First-principles data

formula, case, method, "distance from the Pd atom to its nearest neighbour, N (charge +1) [Å]", displacement of the Pd atom from the lattice site (charge +1) [Å], "distance from the Pd atom to its nearest neighbour, N (charge 0) [Å]", displacement of the Pd atom from the lattice site (charge 0) [Å], "distance from the Pd atom to its nearest neighbour, N (charge -1) [Å]", displacement of the Pd atom from the lattice site (charge -1) [Å]
α-silicon nitride, "palladium substituting for silicon (Pd_Si), 6c Wyckoff site, 4 N neighbors, mean distance 1.74 Å", HSE06, 1.84, 0.33, 1.89, 0.31, 1.95, 0.36